First-principles data

VFeRhZn in F-43m by r²SCAN -> shear modulus of elasticity 69.7 GPa, Young's modulus E 185 GPa, transverse contraction ratio 0.33, mass per unit volume 8.93 g/cc, bulk modulus −V(∂P/∂V) 177 GPa, universal anisotropy index (5G_V/GR + KV/KR − 6) 1.3
NbWB in Cmcm by r²SCAN -> shear modulus of elasticity 182 GPa, Young's modulus E 453 GPa, transverse contraction ratio 0.24, mass per unit volume 12.3 g/cc, bulk modulus −V(∂P/∂V) 292 GPa, universal anisotropy index (5G_V/GR + KV/KR − 6) 0.03
CuV4Te8 in F-43m by r²SCAN+rVV10 -> shear modulus of elasticity 25.6 GPa, Young's modulus E 66.6 GPa, transverse contraction ratio 0.30, mass per unit volume 6.59 g/cc, bulk modulus −V(∂P/∂V) 55.4 GPa, universal anisotropy index (5G_V/GR + KV/KR − 6) 0.00
Sr3Au2In4 in C2/m by r²SCAN -> shear modulus of elasticity 24.6 GPa, Young's modulus E 62.5 GPa, transverse contraction ratio 0.27, mass per unit volume 7.35 g/cc, bulk modulus −V(∂P/∂V) 43.2 GPa, universal anisotropy index (5G_V/GR + KV/KR − 6) 0.55
Li2Sn(OH)6·2H2O in P21/c by r²SCAN+rVV10 -> shear modulus of elasticity 22.0 GPa, Young's modulus E 57.4 GPa, transverse contraction ratio 0.30, mass per unit volume 2.75 g/cc, bulk modulus −V(∂P/∂V) 48.5 GPa, universal anisotropy index (5G_V/GR + KV/KR − 6) 1.8
TaNb4B6 in Cmmm by r²SCAN -> shear modulus of elasticity 215 GPa, Young's modulus E 516 GPa, transverse contraction ratio 0.20, mass per unit volume 8.66 g/cc, bulk modulus −V(∂P/∂V) 284 GPa, universal anisotropy index (5G_V/GR + KV/KR − 6) 0.09
BaPdSnSi2 in I4mm by r²SCAN -> shear modulus of elasticity 39.0 GPa, Young's modulus E 99.4 GPa, transverse contraction ratio 0.28, mass per unit volume 6.17 g/cc, bulk modulus −V(∂P/∂V) 73.8 GPa, universal anisotropy index (5G_V/GR + KV/KR − 6) 0.12
Sr2MgRh in R3m by r²SCAN+rVV10 -> shear modulus of elasticity 7.4 GPa, Young's modulus E 20.0 GPa, transverse contraction ratio 0.35, mass per unit volume 3.64 g/cc, bulk modulus −V(∂P/∂V) 19.4 GPa, universal anisotropy index (5G_V/GR + KV/KR − 6) 1.4
Ba3Co2RuO9 in Cm by r²SCAN+U -> shear modulus of elasticity 58.1 GPa, Young's modulus E 149 GPa, transverse contraction ratio 0.28, mass per unit volume 6.49 g/cc, bulk modulus −V(∂P/∂V) 114 GPa, universal anisotropy index (5G_V/GR + KV/KR − 6) 0.43
SrCoGe2O6 in C2/c by r²SCAN+U -> shear modulus of elasticity 51.3 GPa, Young's modulus E 133 GPa, transverse contraction ratio 0.30, mass per unit volume 5.11 g/cc, bulk modulus −V(∂P/∂V) 108 GPa, universal anisotropy index (5G_V/GR + KV/KR − 6) 0.12
C4H7N2O3PZn in P212121 by r²SCAN+rVV10 -> shear modulus of elasticity 9.1 GPa, Young's modulus E 23.7 GPa, transverse contraction ratio 0.31, mass per unit volume 2.14 g/cc, bulk modulus −V(∂P/∂V) 19.0 GPa, universal anisotropy index (5G_V/GR + KV/KR − 6) 0.74
CaCoRhGe2 in I-4m2 by r²SCAN -> shear modulus of elasticity 63.7 GPa, Young's modulus E 158 GPa, transverse contraction ratio 0.24, mass per unit volume 6.78 g/cc, bulk modulus −V(∂P/∂V) 99.9 GPa, universal anisotropy index (5G_V/GR + KV/KR − 6) 0.10